Simulation summary

crystal	case	theory	remark	adsorbate–substrate bond distance d(Cl–Al) [Å]	z coordinate relative to the highest non-hydrogen atom of the slab without adsorbate [Å]
clean (0001) face of Al$_2$O$_3$ in the alpha phase	Cl atom (bonded to Al of the surface) of reacted WCl6 (split into Cl5OW (with O from the slab, on Al) and Cl (on Al)), coverage 0.73 × 10¹⁴ cm⁻²	r2SCAN+rVV10	other products may be lower	2.11	2.9